Computed values

[DD-r²SCANH with spin-orbit coupling] CsKMgCl4 [Pnma, No. 62]: excess of the least direct gap over the band gap by DD-r2SCANH = 0.02 eV
[DD-r²SCANH with spin-orbit coupling] W3Si4O8S6 [P-62m]: excess of the least direct gap over the band gap by DD-r2SCANH = 0.27 eV
[DD-r²SCANH with spin-orbit coupling] LaHfO2N oxynitride perovskite: excess of the least direct gap over the band gap by DD-r2SCANH = 0.00 eV
[DD-r²SCANH with spin-orbit coupling] YBi7Au4O18 [P1, No. 1]: excess of the least direct gap over the band gap by DD-r2SCANH = 0.27 eV
[DD-r²SCANH] orthorhombic perovskite SmScO3 (remark: 4f levels left out): excess of the least direct gap over the band gap by DD-r2SCANH = 0.00 eV
[DD-r²SCANH] BeSiO3 [R-3c, No. 167]: excess of the least direct gap over the band gap by DD-r2SCANH = 0.00 eV
[DD-r²SCANH with spin-orbit coupling] RbNbO3 [P4mm, No. 99]: excess of the least direct gap over the band gap by DD-r2SCANH = 0.98 eV
[DD-r²SCANH] BeCo2O4 [Fd-3m, No. 227]: excess of the least direct gap over the band gap by DD-r2SCANH = 0.00 eV
[DD-r²SCANH] Be2SiO4 [I-42d, No. 122]: excess of the least direct gap over the band gap by DD-r2SCANH = 0.06 eV
[DD-r²SCANH with spin-orbit coupling] CuAlTe2 [P-4m2, No. 115]: excess of the least direct gap over the band gap by DD-r2SCANH = 0.02 eV
[DD-r²SCANH with spin-orbit coupling] TaVO5 [P4/n, No. 85]: excess of the least direct gap over the band gap by DD-r2SCANH = 0.14 eV
[DD-r²SCANH with spin-orbit coupling] LuCuO2 [R-3m, No. 166]: excess of the least direct gap over the band gap by DD-r2SCANH = 0.13 eV
[DD-r²SCANH with spin-orbit coupling] Ga2TeSe [R3m, No. 160]: excess of the least direct gap over the band gap by DD-r2SCANH = 0.00 eV
[DD-r²SCANH with spin-orbit coupling] zinc-blende GaSb: excess of the least direct gap over the band gap by DD-r2SCANH = 0.00 eV
[DD-r²SCANH with spin-orbit coupling] KTlSe [P21/m, No. 11]: excess of the least direct gap over the band gap by DD-r2SCANH = 0.19 eV
[DD-r²SCANH with spin-orbit coupling] LiAuGe2Cl6 [R-3, No. 148]: excess of the least direct gap over the band gap by DD-r2SCANH = 0.00 eV